At the r²SCAN level, Ni2NbSi (Cm) shows a volumetric mass density of 7.83 g/cc, an energy relative to the most stable decomposition products of 85 meV/atom, an E_coh of 5.65 eV per atom and a DOS at EF of 0.57 per eV per atom.
At the r2SCAN+rVV10 level, AgSc2O2(PO4) (P2_12_12_1) shows a computed minimum direct energy gap of 3.04 eV.
According to r²SCAN, the (0001) surface plane of Ni9Sn (P-3m1) has a γ_surf of 1.1 J/m^2.
At the r2SCAN+rVV10 level, Mg3AgSb3 (P2_1) shows a volumetric mass density of 4.77 g/cc, an energy relative to the most stable decomposition products of 112 meV/atom and an E_coh of 2.67 eV per atom.
At the r²SCAN level, iron(III) selenide (Cmc2_1) shows a bulk modulus B0 of 23 GPa.
At the r2SCAN+rVV10 level, Zr2AlSb2 (Cmce) shows a volumetric mass density of 6.68 g/cc, an energy relative to the most stable decomposition products of 126 meV/atom, an E_coh of 4.86 eV per atom and a DOS at EF of 0.31 per eV per atom.
At the PBEsol+DMFT at 600 K with a fixed double counting, paramagnetic level, TmFePd6 (P4/mmm) (double counting: fixed, bands: pbesol, kelvin: 600) (remark: 4f levels left out) shows a computed paramagnetic-phase band gap from dynamical mean-field theory of 0.0 eV.
According to r2SCAN+rVV10, BiMg2Se3F (C2/m) has a volumetric mass density of 5.66 g/cc, an energy relative to the most stable decomposition products of 87 meV/atom and an E_coh of 3.70 eV per atom.
At the r²SCAN level, Zr2TiGe3N8 (P21/m) shows a net magnetization of 0.0 μB per atom.
At the r2SCAN+rVV10 level, BaNb2Co2As4 (Imma) shows a formation energy of -0.6 eV per atom.
According to r2SCAN+rVV10, YCuTeS (P3m1) has a shear modulus G of 26 GPa and a Young modulus of 70 GPa.
At the r2SCAN+U level, MgMnV(PO4)2F2 (P-1) shows a bulk modulus B0 of 106 GPa.
At the r2SCAN+U+rVV10 level, Hg2MnF6 (P-1) shows a volumetric mass density of 7.08 g/cc and an energy relative to the most stable decomposition products of 49 meV/atom.
According to r2SCAN+rVV10, the (001) surface of Mn3S4 (C2/m) has a WF of 6.2 eV.
According to r²SCAN, CuMnS4 (P2_1/c) has a bulk modulus B0 of 75 GPa.
At the r2SCAN+U+rVV10 level, CsMn4NCl6 (F-43m) shows a bulk modulus B0 of 31 GPa.